Simulation summary

formula, space group, method, lattice constant a [angstrom], lattice parameter c [angstrom], crystallographic density D_x [g/cm^3], mean nearest-neighbor separation [angstrom], shortest Zn nearest-neighbour distance [angstrom], longest Zn bond length in the first coordination shell [angstrom]
MgZn5O6, R3, GGA-PBE, 5.684, 15.82, 5.031, 1.993, 1.997, 2.017